According to HSE, Al2In3N2P3 in #44 has a lattice parameter along the a axis of 3.757 Å, a cell length b of 3.844 Å, a unit cell dimension c of 26.17 Å, a ρ of 4.563 g/cc, a nearest-neighbor distance averaged over all atoms of 2.254 Å and a smallest interatomic separation of 2.045 Å.